DFT results

Q: What does rev-vdW-DF2 give for Al(N(CH$_3$)$_2$)(CH$_3$)/γ-TiAl(110) (Al termination)?
A: The shortest interfacial Al–Ti bond, adsorbate Al to surface Ti is 2.71 angstrom, the shortest Al-Al bond length at the adsorbate/surface interface is 2.79 angstrom, the shortest interfacial N–Al bond, adsorbate N to surface Al is 1.99 angstrom, the Al-C bond length of the adsorbed species is 1.99 angstrom, the Al-N bond length of the adsorbed species is 2.01 angstrom and the C-N bond length of the adsorbed species is 1.48 angstrom.